r²SCAN+rVV10 predicts that monoclinic Hf₄LiCs₃S₁₀ (#8) has a volume per atom of 27.4 Å³/atom.
r2SCAN meta-GGA gives rhombohedral lithium nitrate (#167) a high-frequency relative permittivity of 2.59.
r2SCAN meta-GGA gives tetragonal Pd₂Mg₂Ca (#139) a calculated energy gap of 0.00 eV.
r2SCAN meta-GGA gives tetragonal CuThPO (#129) an energy above the convex hull of competing phases of -47 meV/atom and a density of states at the Fermi level of 0.03 per eV per atom.
r2SCAN meta-GGA gives monoclinic NaI₂O₄F₃ (#12) a high-frequency relative permittivity of 3.05, a lowest optical phonon frequency ω_opt(Γ) of 54 cm^-1, a highest phonon frequency at Γ with the non-analytical term correction of 897 cm^-1, a lowest polar phonon frequency of 54 cm^-1 and a Δn(0) of 3.27.
r²SCAN+rVV10 predicts that Tl2PbHfSe4 (C2/c) has a net spin moment of 0.00 μB/atom.
r²SCAN+rVV10 gives orthorhombic AlSeBr (#31) a calculated energy gap of 3.46 eV.
HSE06 hybrid DFT gives BiI2Br (C2/m) a calculated minimum direct energy gap of 2.51 eV.
PBEsol, harmonic gives Rh2CuSb (I4/mmm) (element: Sb) a lowest zone-centre optic phonon wavenumber calculated with PBEsol (negative when imaginary) of 115 cm^-1, a highest zone-centre vibrational frequency in PBEsol neglecting LO–TO splitting of 217 cm^-1, a lowest cell-doubling zone-boundary phonon frequency from PBEsol (imaginary frequencies given as negative) of -41 cm^-1, a PBEsol minimum phonon frequency ω_min (negative if imaginary, otherwise set to 0) of -41 cm^-1 and an upper edge of the PBEsol phonon spectrum of 236 cm^-1.
DFT (PBE) gives cubic Laves phase Zn₂Hf a net spin moment of 0.25 μB/atom.
r²SCAN+rVV10 gives KAlSiS4 (I222) a volume per atom of 25.1 Å³/atom.
r2SCAN meta-GGA gives FeTeSe (Pmn21) a total (electronic + ionic) dielectric constant of 24.7.